Calculated properties

crystal & symmetry & system & method & remark & result \\
\hline
orthorhombic Hf$_2$Mo$_2$CN & Cmmm & +3% biaxial strain in the (010) plane & DFT (PBEsol) & - & distance from molybdenum to the furthest atom in its first coordination sphere 2.155 Å; lattice strain Δd/d$_0$ of the (010) planes -2.407 % \\
monoclinic Zn$_6$SeTe$_5$ & Cm & - & HSEsol & - & calculated bandgap 1.98 eV \\
cubic Ta$_6$AuAg & Pm$\bar{3}$ & - & SevenNet-l3i5 (machine-learned potential) & without LO-TO splitting & highest-frequency Γ mode without LO–TO splitting 192 cm-1 \\
Ta5NbN6 & Cm & - & RPBE & - & electronic DOS in a window of about ±0.4 eV centered on the Fermi energy 0.113 states/eV per atom \\
tetragonal ZnCdAl & P4mm & -3% uniaxial strain along [110], other dimensions held & DFT (PBEsol) & doubtful & distance from zinc to the furthest atom in its first coordination sphere 2.868 Å \\
tetragonal ordered W$_{0.75}$Mo$_{0.25}$O$_3$ & I4mm & - & DFT (PBEsol) & - & lattice parameter a 7.524 Å; lattice parameter c 7.877 Å; mass per unit volume 6.252 g/cm^3; average nearest-neighbor distance 1.826 Å \\
Zr6CO & P312 & - & r2SCAN meta-GGA & - & atomic volume 18.6 Å3/atom \\
monoclinic ordered Si$_{0.5}$Ge$_{0.5}$O$_2$ & P2$_1$/c & +2.25% biaxial strain in the (001) plane, other dimensions held & HSE06@PBE & - & calculated E$_g$ (direct) 4.522 eV \\
Bi2O2Te & R3m & at 2 GPa & rev-vdW-DF2 & - & relative volume change -4.191 % \\
TiBiFe2O6 & R3, No. 146 & - & CHGNet 0.3.0 (machine-learned potential) & - & compression modulus 111 GPa \\
tetragonal MnHg$_2$S$_3$ & I$\bar{4}$m2 & +1% biaxial strain in the (100) plane & DFT (PBE) & - & maximum local spin moment 4.297 Bohr magnetons \\
orthorhombic In$_2$GaAsSb$_2$ & Imm2 & - & r2SCAN+rVV10 & doubtful: it includes the strain energy of another functional's geometry & enthalpy of formation -0.21 eV per atom \\